Computed values

Task: estimate the SevenNet-l3i5 (machine-learned potential) result for InAlGa₂O₆ in R3, #146.
Answer: shear modulus (Hill average) 81.24 GPa, Young's modulus (Hill average) 212.9 GPa, elastic constant C11 332.5 GPa, elastic constant C12 153.6 GPa, elastic constant C13 107.4 GPa and elastic constant C33 294.0 GPa

Q: What does PBE0 give for ZB InP?
A: The calculated band gap is 1.77 eV.
As measured, it has a band gap of 1.34 eV (zincblende, 298 K, direct).

Q: What does DFT (PBEsol) give for a neutral tin vacancy in Hf₂CSn MAX phase in P6₃/mmc, #194 (supercell size: 32 atoms, reference: pure elements)?
A: The formation energy is 2.57 eV.

Q: What does DFT (PBE) give for a sheet of GeSe2?
A: The ionization energy is 5.67 eV.

Q: What does r2SCAN meta-GGA give for TiMoN2 in P-6m2?
A: The formation energy is -1.20 eV per atom.

Task: estimate the DFT-LDA result for ZrSn2S6 in C2/m (remark: doubtful: the gap is so narrow that the bands may be inverted).
Answer: hole mass (harmonic mean over directions) 0.397 m_e

Task: estimate the DFT (PBE) result for a vanadium dopant on a tin site in cubic BaSnO₃ (on 1 of 8 sublattice sites).
Answer: substitution energy -1.90 eV

Task: estimate the DFT-LDA result for a neutral lanthanum vacancy in LaFeSi in P4/nmm, #129 (cell size N_atoms = 24).
Answer: density of states within about 0.4 eV of the Fermi level 0.905 states/eV per atom

Task: estimate the DFT (PBE) result for CuGaS₂(1 0 0) surface in Pmn2₁, #31 (5.7 Å thick layer).
Answer: surface energy 0.31 J/m²

Task: estimate the PW91 result for Cd substituting for In (site 1 of 5) in In5AlSb6 in Cm (20% Cd).
Answer: calculated gap between filled and empty levels 0.000 eV

Task: estimate the DFT (PBE) result for MgCdS2 in P3m1.
Answer: hole mass (harmonic mean over directions) 0.535 m_e

Q: What does DFT (PBEsol) give for Mg₄SiGe₃N₈ in P1, #1 (remark: doubtful: it includes the strain energy of another functional's geometry)?
A: The energy of mixing from MgGeN2 and MgSiN2 in the Pna21 structure is 3.451 meV/atom.

Task: estimate the PET-OMAD-S (machine-learned potential) result for ZrMoTe₈(1 0 0) surface in P422, #89 (19.4 Å thick layer).
Answer: surface energy 0.17 J/m²

Q: What does r2SCAN meta-GGA give for face-centered cubic Sn(1 1 0) surface (8.5 Å thick layer)?
A: The work function is 4.10 eV.
As measured, Sn (white tin, I41/amd) has a work function of 4.4 eV.

Q: What does BLYP give for N substituting for O (site 3 of 4) in TiO2(B) in C2/m (12.5% N)?
A: The net spin moment of the cell is 1 μB and the largest spin moment on one atom is 0.786 μB.

Task: estimate the SCAN result for fcc Ag.
Answer: density of states within about 0.4 eV of the Fermi level 0.269 states/eV per atom